DFT results

- Ga3La2Ni4Zn (space group P-4m2), under uniaxial strain of -2.4% in the [110] direction: DFT-PBEsol (remark: doubtful) energy relative to the unstrained structure 0.095 meV atom⁻¹
- YSc4AlN6 (space group P3m1): DFT-r2SCAN E_form -1.94 eV atom⁻¹
- C10H10Br6IN2P (space group C2/m): r²SCAN+D3(BJ) volume per atom 16.0 Å^3/atom
- GeNa2SSe2 (space group Cmc21): DFT-r2SCAN directionally averaged hole effective mass (harmonic mean) 1.141 m0, median energy of optical transitions 6.239 eV
- BrCsF2 (space group R-3m): SCAN (remark: doubtful) directionally averaged hole effective mass (harmonic mean) 3.551 m0
- Hf2NbFe4Ge4 (space group Immm), spins ferromagnetic: DFT (LDA) total magnetic moment per atom 0.43 μB/atom
- K4NbO12Ta3 (space group Im-3m), -2% (111) biaxial strain: HSE12 calculated smallest direct gap 3.801 eV
- BiC2HgZr4 (space group P-6m2): DFT (LDA) volume per atom 17.4 Å^3/atom
- PtCu3 (space group P4/nmm), -2.4% biaxial strain in the (001) plane: MEAM (force field) volume per atom 12.6 Å^3/atom
- CdHg3S2Te2 (space group R3m): vdW-DF-cx E_form -0.28 eV atom⁻¹
- CaCuOS (space group P63mc): DFT-HSE06 calculated energy band gap 0.00 eV
- Mg4ZnCdO6 (space group C2), +2% uniaxial strain along [010], other dimensions held: DFT-r2SCAN average electron effective mass 0.30 m0
- Co3PdSe4S4 (space group C2/m): rVV10 volume per atom 17.9 Å^3/atom
- Na2H11PO8 (space group Pmn21), -1.5% uniaxial strain along [100]: r²SCAN+D3(BJ) energy relative to the unstrained structure 0.282 meV atom⁻¹, uniaxial stress (+ tensile, − compressive) -0.653 GPa
- Co3Nb (space group Fm-3m), with the lattice vectors of NbCu3: MACE-MPA-0 (machine-learned potential) elastic stiffness constant C11 125.9 GPa, elastic stiffness constant C12 148.5 GPa, elastic stiffness constant C44 87.56 GPa
- BaIn (space group Pm-3m): DFT-r2SCAN N(E) within ~0.4 eV of EF 0.722 states/eV per atom, energy relative to the P-1 phase 57.04 meV atom⁻¹